Computed values

Formula, Space group, Theory, Result
FeTaNbO6, Cm, HSE, average distance from Nb to its 4 nearest neighbors 1.895 Å; average distance from Ta to its 4 nearest neighbors 1.903 Å
Ti3Nb3Rh4Cu4Al2, Fmm2, r²SCAN, average distance from Nb to its 4 nearest neighbors 2.636 Å
Hf4NbW3C6, P1, r²SCAN, average distance from Nb to its 4 nearest neighbors 2.177 Å
Ti3Ta2NbGe4, Amm2, r²SCAN, average distance from Nb to its 4 nearest neighbors 2.681 Å
Cd2TaNbO7, Cm, r²SCAN, average distance from Nb to its 4 nearest neighbors 1.869 Å; average distance from Ta to its 4 nearest neighbors 1.882 Å